Computed values

| Formula | Space group | System | Functional | Remark | Calculated bandgap energy [eV] |
|---|---|---|---|---|---|
| Ti₂Cu₃Ga intermetallic | P4/mmm, #123 | - | r2SCAN meta-GGA | - | 0.0 |
| Mg₈SSeTe₆ | Pm, #6 | [010] axis strained by +2%, remaining dimensions unchanged | r2SCAN+D3(BJ) | - | 3.1 |
| Al₃As₂P | P3m1, #156 | (0001) biaxial strain, ε = +0.8% | DD-r2SCANH | - | 2.3 |
| Ti₃Sn intermetallic | Pm3̄m, #221 | (001) biaxial strain, ε = -0.8% | HSE06 hybrid DFT | - | 0.0 |
| full-Heusler AuBiSr₂ | - | in the Sr₂AuSb lattice | HSE06 hybrid DFT | - | 0.6 |
| indium gallium aluminum antimonide In₂GaAl₂Sb₅ | R3m, #160 | at 2 gigapascals | DFT-LDA | doubtful: the gap is so narrow that the bands may be crossed or inverted | 0.0 |
| CdCu₂S₂SeSiTe | P1, #1 | - | TPSSh | - | 1.4 |
| RbNbO3 | R3m | on the lattice of KNbO3 | HSE06 hybrid DFT | - | 3.4 |
| magnesium silver boride MgAg₃B | P6₃/mmc, #194 | - | HSE06 hybrid DFT | - | 0.0 |
| As₃Ga₂In₂Sb | P4mm, #99 | - | DFT (PBEsol) | - | 0.0 |
| Ag₂Cs₂SeTe | P6̄m2, #187 | - | DFT-LDA | - | 0.0 |
| AlAsGa₃Sb₃ | Pmm2, #25 | (100) biaxial strain, ε = -1.2% | SCAN0 | - | 1.7 |